{"compound": "BaGa2Se2Te2", "space_group": "Cccm", "method": "r2SCAN", "E_form [eV/atom]": -1.10}
{"compound": "PbH3Br", "space_group": "Cmc2_1", "method": "r2SCAN-L", "remark": "doubtful: it includes the strain energy of another functional's geometry", "E_form [eV/atom]": 0.10}
{"compound": "NbCo6Ag5", "space_group": "Cmmm", "method": "HSE06", "remark": "doubtful", "E_form [eV/atom]": 0.14}
{"compound": "LiCuIn2Se4", "space_group": "I-42m", "method": "MACE-MPA-0 (machine-learned potential)", "E_form [eV/atom]": -0.66}
{"compound": "Zn6Te5Se", "space_group": "I222", "method": "MACE-MPA-0 (machine-learned potential)", "E_form [eV/atom]": -0.37}
{"compound": "CoPtAs", "space_group": "P4/nmm", "method": "r2SCAN", "E_form [eV/atom]": -0.12}
{"compound": "ZrNbSi2P2", "space_group": "P4mm", "method": "PBEsol", "E_form [eV/atom]": -0.84}
{"compound": "AgSn5Sb4", "space_group": "I4/mmm", "method": "PET-OMat-S (machine-learned potential)", "E_form [eV/atom]": 0.04}
{"compound": "Sr2SnO4", "space_group": "P2_1/c", "method": "PBEsol", "E_form [eV/atom]": -2.39}
{"compound": "BaCuSbTe3", "space_group": "P2_1/m", "method": "r2SCAN", "E_form [eV/atom]": -0.75}
{"compound": "Y2Pt3PdZn2", "space_group": "P3m1", "method": "rev-vdW-DF2", "remark": "doubtful: it includes the strain energy of another functional's geometry", "E_form [eV/atom]": -0.93}
{"compound": "SrNiIn", "space_group": "Pnma", "method": "r2SCAN", "E_form [eV/atom]": -0.25}